antipolar o-HfO2 (Pbca) with 6.25% La cation substitution compensated by 1.56% vacancies on the O sublattice, zero external stress, random alloy modelled by one Hf30La2O63 SQS by r2SCAN+rVV10 (remark: not checked against measurements) → shortest lattice parameter of the pseudocubic cell 5.020 Å, intermediate edge length of the pseudocubic cell 5.093 Å, longest pseudocubic lattice parameter 5.250 Å